r²SCAN+rVV10 predicts that Sr₅Te₄S (space group I4/mmm) has a bulk over shear modulus of 1.55, a longitudinal sound speed of 3.93 km/s, a transverse sound speed of 2.32 km/s, a mean sound speed of 2.57 km/s, a Debye temperature of 233 K and a minimum lattice thermal conductivity of 0.44 W/(m K).
HSE gives C₁₀H₁₂N₂O₂S (space group P-1) a calculated band gap of 4.36 eV.
r²SCAN gives the 99Ru Mössbauer spectrum of BaMgRu₂O₈ (space group P-3) an isomer shift against Ru metal (Ru) of 0.46 mm/s, a quadrupole coupling (Ru) of 0.27 mm/s, a field gradient Vzz (Ru) of 3.45 ×10²¹ V/m² and a field gradient's asymmetry (Ru) of 0.00.
r²SCAN+rVV10 predicts that LaTiSb₃ (space group Pbcm) has an electrons per atom (filled shells, La 5d) of 2.2, an electrons per atom (filled shells, La 4f) of 0.2, a band centre from the Fermi level (filled shells, La 4f) of -1.69 eV, an electrons per atom (filled shells, Ti 3d) of 2.9, a band centre from the Fermi level (filled shells, Ti 3d) of -1.69 eV and an electrons per atom (filled shells, Sb 5s) of 1.6.
r²SCAN gives SrSc2Mg9 (space group R-3m) a site moments (Sc) of 0.24 μB.
r²SCAN gives CdO (space group P4₂/mnm) a bulk over shear modulus of 7.54, a longitudinal sound speed of 4.12 km/s, a transverse sound speed of 1.38 km/s, a mean sound speed of 1.58 km/s, a Debye temperature of 182 K and a minimum lattice thermal conductivity of 0.58 W/(m K). Measurements on CdO (Fm-3m) find a Debye temperature of 450 K.
r²SCAN+U gives Tm₅V₂O₁₂ (space group C2/m) a net moment without 4f moments of 0.00 μB per formula unit.
r²SCAN gives ScHf2Ga9 (space group P4/mmm) a states at the Fermi level per eV per atom of its element (Sc 3d) of 0.34, a states at the Fermi level per eV per atom of its element (Hf 5d) of 0.39, a states at the Fermi level per eV per atom of its element (Ga 4s) of 0.082 and a states at the Fermi level per eV per atom of its element (Ga 4p) of 0.16.
r²SCAN predicts that Sc3FeAg (space group P21/m) has a field gradient Vzz (Fe) of -3.77 ×10²¹ V/m², a field gradient's asymmetry (Fe) of 0.17, a field gradient Vzz (Ag) of -6.54 ×10²¹ V/m² and a field gradient's asymmetry (Ag) of 0.94.
r²SCAN gives Ca₂NiC₄ (space group Ibam) an electron mass (along c) of 0.19 m_e, an electron mass (along a) of 0.90 m_e and an electron mass (along b) of 3.6 m_e.
r²SCAN gives LaGaN (space group Cmcm) a states at the Fermi level of 0.23 per eV per atom.
r²SCAN+rVV10 predicts that RbKBr₂ (space group R-3m) has a calculated least direct gap of 4.93 eV.
r²SCAN predicts that Y₅Ir₁₉Si₁₂ (space group P-62m) has a nearest neighbours (Ir–Si) of 2.32 Å and a nearest neighbours (Y–Si) of 3.00 Å.
r²SCAN+rVV10 predicts that K4PbSi2Se6 (space group C2) has a volume of 29.3 Å³ per atom.
r²SCAN gives CuInZrSeS₂ (space group Cmcm) a volume of 22.3 Å³ per atom.
r²SCAN gives Ba₃Au₄In₇ (space group C2/m) an elastic constant (C44) of 21.5 GPa, an elastic constant (C55) of 14.6 GPa, an elastic constant (C66) of 13.7 GPa, an elastic constant (C15) of 0.6 GPa, an elastic constant (C25) of -12.4 GPa and an elastic constant (C35) of 4.7 GPa.
r²SCAN+rVV10 predicts that CuPt₂F₁₂ (space group P-1) has an elastic constant (C24) of -0.9 GPa, an elastic constant (C25) of -1.5 GPa, an elastic constant (C26) of 0.8 GPa, an elastic constant (C34) of 2.1 GPa, an elastic constant (C35) of -0.7 GPa and an elastic constant (C36) of -0.1 GPa.
r²SCAN shifted to the HSE06 gap predicts that Dy₂OSeF₂ (space group P6₃/m) (remark: 4f levels left out) has an onset of direct absorption at 1 per μm of 4.15 eV, a calculated onset above band gap of 0.30 eV, an onset of direct absorption at 10 per μm of 4.33 eV, a direct absorption at 589 nm of 0.00 per μm and an efficiency of an ideal solar cell 0.5 μm thick by direct absorption of 0.0 %.
r²SCAN+U+rVV10 predicts that Cs2RbCoCl6 (space group Fm-3m) has a volume of 29.6 Å³ per atom.
r²SCAN predicts that Mo₂AlC (space group R3m) has a mean Bader charge (Mo) of 0.40 e, a mean Bader charge (Al) of 0.61 e and a mean Bader charge (C) of -1.42 e.
r²SCAN+U gives Rb₂NaPuBr₅ (space group Cmc2₁) a sizes of spin moments (with spin-orbit coupling, Pu) of 5.42 μB and a net spin moment (with spin-orbit coupling) of 5.86 μB per formula unit.
r²SCAN+rVV10 shifted to the HSE06 gap gives Sb₂Te₃ (space group P-3m1) a refractive index at 589 nm (across c) of 4.73 and a refractive index at 589 nm (along c) of 7.51. In experiments on Sb2Te3 (trigonal, R-3m), the refractive index is 9.
r²SCAN predicts that La4Ni3C5 (space group C2/m) has an elastic constant (C11) of 186 GPa, an elastic constant (C12) of 48.5 GPa, an elastic constant (C13) of 96.0 GPa, an elastic constant (C22) of 164 GPa, an elastic constant (C23) of 47.0 GPa and an elastic constant (C33) of 124 GPa.
r²SCAN predicts that MgZr₂Pd₃ (space group P-3m1) has an electrons per atom (filled shells, Zr 4d) of 3.0, a band centre from the Fermi level (filled shells, Zr 4d) of -2.56 eV, an electrons per atom (filled shells, Pd 4d) of 9.3 and a band centre from the Fermi level (filled shells, Pd 4d) of -3.74 eV.